1. Li5PO (P4/mmm): GGA-PBEsol ΔHf -1.05 eV/atom
2. monoclinic Ca4SnGeP4 (Cm): GGA-PBEsol ΔHf -0.83 eV/atom
3. hexagonal Ti4AsSiN2 (P-6m2): r²SCAN ΔHf -1.35 eV/atom
4. tetragonal Mg3AuZn2 (P4/mmm): PET-MAD-S 1.6 (machine-learned potential) ΔHf -0.27 eV/atom